DFT results

Within MACE-MPA-0 (machine-learned potential), V_N^{0} in GaN (36-site supercell, μ_N at the N-rich limit) is found to have an energy of formation of 3.59 eV.

V_Al^{0} (site 4 of 5) in Al7Cu (space group P2/m) (32-site supercell, μ_Al at the Al-rich limit) was studied in PET-MAD-S 1.6 (machine-learned potential), where its energy of formation equals 0.71 eV.

Within MACE-MPA-0 (machine-learned potential), O_i^{0} in NbTaCN (space group R3m) (relative to the pure elements, supercell of 28 atoms) is found to have an energy of formation of -0.10 eV.

Within PBE+D3, V_Ga^{0} in a sheet of GaSe (36-site supercell, μ_Se at the Se-rich limit) (remark: doubtful: it includes the strain energy of another functional's geometry) is found to have an energy of formation of 1.67 eV.